* amorphous InGaZnO4, O atom (of a hydroxyl; neighbours Ga at 1.86 Å (which has 4 O), Zn at 2.04 Å (4 O), Zn at 2.48 Å (5 O); H at 0.985 Å; 0.99 Å from the defect) at interstitial H (charge +1; as a hydroxyl; nearest metals Zn at 2.3 Å, Ga at 2.5 Å, Zn at 2.6 Å, Ga at 2.7 Å and Zn at 3.4 Å), 1 eV broadening, energy scale calibrated to ZnO's measured peak: LAK with a full core hole on r²SCAN geometries (remark: not checked against measurements; a learned potential made the glass) peak cross-section of the O K-edge absorption (1st of 2 peaks) 0.99 Mb, peak cross-section of the O K-edge absorption (2nd of 2 peaks) 1.43 Mb